Computed values

Within GGA-PBEsol, B replacing Si at the (112)[11̄0] STGB in C11b MoSi₂ (A = 0.82 nm² per solute) (remark: not checked against measurements; the solute relaxes over 1 Å off that site) is found to have a segregation energy from a substitutional site in bulk MoSi2 (negative if bound) (most stable site) of -1.31 eV.